Within ωB97M-V//r²SCAN+rVV10, the reaction Hf* + 4 F* + 3 iPrOH(g) → Hf vacancy + HfF(OiPr)3(g) + 3 HF(g) at a top Hf atom (originally bonded to 6 F; already out on the surface, 6.3 Å from its lattice site) on F-covered monoclinic HfO2(-111), 18.3 F atoms/nm² (in a rebuilt form of the surface, 1.31 nm² cell) (remark: r2SCAN+rVV10 missed its lab check on which materials etch; the surface has many rebuilt forms, and lower ones may exist; the surface is metastable, as it has a lower form) is found to have an overall energy of reaction per atom etched of 3.71 eV.